FePd3B in Pm-3m
functional: r2SCAN meta-GGA
density: 9.18 g/cm³
energy above competing phases: 268 meV/atom
cohesive energy: 4.60 eV/atom
states at Fermi level: 0.81 per eV per atom

CuMg3Ni2O6 in Cm
functional: r²SCAN+U
net moment: 0.00 μB/atom

La2Cu2O5 in Pbam
functional: r²SCAN+U, by a search for non-collinear orders
net moment with spins free to turn: 0.00 μB per formula unit

Ti2Co3RhSn2 in Pn-3m
functional: r2SCAN meta-GGA
energy of formation: -0.46 eV/atom

ordered In0.25Al0.75N in Cm
functional: HSE06 hybrid DFT
theoretical band gap: 3.50 eV

MoF4 in I4/m
functional: r²SCAN+U+rVV10
largest atomic moment: 0.99 μB
magnetisation: 0.00 T
lead of parallel spins over the best other order: -44 meV per magnetic atom

CuBS2 (20-21) surface in P63/m
functional: r2SCAN meta-GGA
remark: perhaps lowered by a distortion
surface energy: 0.20 J/m2

SbAs3Te6 (10-2) surface in P21/m
functional: r²SCAN+rVV10
ionization energy: 4.81 eV